Calculated properties

intermetallic Li2MgPt4Zn (space group P-6m2) / r2SCAN / mean atomic volume: 14.5 Å3/atom
copper nickel manganese oxide Cu2NiMnO6 (space group R3) / PBEsol, harmonic / lowest non-acoustic phonon frequency at Γ using the PBEsol functional (negative values denote imaginary modes): 186 1/cm / PBEsol maximum zone-center phonon frequency without the nonanalytic term: 591 1/cm / PBEsol frequency of the softest cell-doubling mode (negative values denote imaginary modes): 121 1/cm / GGA-PBEsol frequency of the leading phonon instability (negative, 0 if absent): 0 1/cm / maximum lattice vibrational frequency at the PBEsol level: 592 1/cm / average phonon wavenumber in GGA-PBEsol: 352 1/cm
GeSi (space group Pmma) / r2SCAN / mean atomic volume: 21.4 Å3/atom
Na4Nb3SbO12 (space group R-3) / r2SCAN / ion-clamped dielectric constant: 4.88 / lowest zone-centre optical mode frequency: 21 1/cm / frequency of the highest optical mode at the Γ point (LO–TO splitting included): 910 1/cm / average frequency ω_avg of the polar lattice vibrations: 24 1/cm
intermetallic LiCaAuSn (space group F-43m) / PBEsol / E_f: -0.66 eV atom⁻¹
potassium thallium arsenide K3Tl3As2 (space group P-62m) / r2SCAN+rVV10 / E_f: -0.30 eV atom⁻¹
ZnNi(CN)4 (space group P42/mmc) / r2SCAN / static εr: 2.1
potassium tin sulfide KSn2S4 (space group C2/m) / r2SCAN / E_f: -0.71 eV atom⁻¹
Rb5As4 (space group C2/m) / r2SCAN / theoretical density: 3.71 g/cc / formation energy with respect to competing phases: -23 meV/atom / cohesive energy: 2.25 eV atom⁻¹ / density of states at the Fermi level: 0.26 per eV per atom
KIr2As2 (space group I4/mmm) / r2SCAN+rVV10 / mean atomic volume: 21.1 Å3/atom
lithium barium cadmium phosphide Li3BaCd2P3 (space group R3m) / r2SCAN / mean atomic volume: 20.6 Å3/atom
Sr6Si2NH (space group I4/m), start: r²SCAN / GW (G0W0@r2SCAN) / calculated E_gap: 1.18 eV